DFT results

With rev-vdW-DF2, we obtain for the PbSn₂Te₃(010) surface (No. 71) (15.9 Å thin film) an electron affinity of 4.0 eV.

Calculations on the Cs₂AgAuTe₂(112̄0) surface (No. 187) (4.7 Å thin film) with HSE12 yield an electron affinity of 1.5 eV.